We ran r²SCAN+rVV10 on the band of the Si-O stretch of OH bonded to Si (mixed with the motion of the slab's own bonds; the higher in wavenumber of 2 such; 2 modes per cell) at the reacting site before the step O-HfCl3* + N2H4 → O-HfCl2(NHNH2)* + HCl (earlier: HfCl4 binds at O-H and loses Cl as HCl) on α-cristobalite SiO2(101) with 4.9 single silanols per nm² (1.6 nm² cell) and found that its mean length of the stretching bonds is 1.615 Å, its Cartesian force constant between the bond's two atoms (along the bond) is 28.7 eV/Å² and its share of the named motion in the band is 70 %.